Computed values

| formula | system | method | remark | C_Q(¹⁷O) [MHz] | EFG asymmetry parameter η |
|---|---|---|---|---|---|
| InGaZnO4 in a low-density amorphous state at 5.24 g/cm³ | O atom (of a hydroxyl; neighbours Zn at 2.05 Å (which has 5 O), In at 2.15 Å (6 O); H at 0.971 Å; 0.97 Å from the defect) at interstitial H (charge -1; as a hydroxyl; nearest metals Zn at 2.7 Å, In at 2.7 Å, Ga at 3.0 Å, Ga at 3.1 Å and In at 3.2 Å) | DFT (r2SCAN) | such values missed their lab check; a learned potential made the glass; metals trap two of the electrons, and in HSE06 such forms are almost never as stable as charge +1; includes a lasting rearrangement of the glass | -6.27 | 0.36 |